Task: estimate the DFT (r2SCAN) result for GeSb₂Se₂Te₂ [R3̄m] (-2% biaxial strain parallel to (101̄0)) (remark: without LO-TO splitting).
Answer: top zone-centre optical mode 177 cm⁻¹

Q: What does DFT (r2SCAN) give for InGa₆P₇ [R3m] (remark: without LO-TO splitting)?
A: The top zone-centre optical mode is 392 cm⁻¹.

Q: What does hybrid DFT (HSE06) give for L10 VPt (+1% biaxial strain parallel to (001))?
A: The theoretical Eg is 0.00 eV.

Q: What does DFT (r2SCAN) give for MgLaCu₂P₂ [P3̄m1]?
A: The B0 is 92 GPa.